Computed values

Compound  Space group  Method  Result
CaCr2InO8  I-4m2, no. 119  r²SCAN+U  magnetic moment 0.00 Bohr magnetons per atom
AuNbNi4  F-43m, no. 216  DFT-r2SCAN  EFG V_zz (Nb) 0.00 ×10²¹ V/m²; EFG V_zz (Ni) -3.34 ×10²¹ V/m²; Ni quadrupolar asymmetry parameter η_Q 0.00; unsigned quadrupole coupling constant (QCC) of Ni 13.1 MHz; max. NQR freq. (Ni) 6.54 MHz; EFG V_zz (Au) 0.00 ×10²¹ V/m²
C6H13NO4  P2/c, no. 13  r²SCAN+rVV10  EFG V_zz (N) 0.116 ×10²¹ V/m²; N quadrupolar asymmetry parameter η_Q 0.87; unsigned quadrupole coupling constant (QCC) of N 0.057 MHz; max. NQR freq. (N) 0.055 MHz
Ni3O14P4Pb  P21/c, no. 14  r²SCAN+U  number of electrons in occupied 6s states per Pb atom 1.9; occupied Pb 6s band center relative to the valence band maximum -4.92 eV; number of electrons in occupied 6p states per Pb atom 0.8; occupied Pb 6p band center relative to the valence band maximum -3.76 eV; number of electrons in occupied 3d states per Ni atom 8.2; occupied Ni 3d band center relative to the valence band maximum -2.35 eV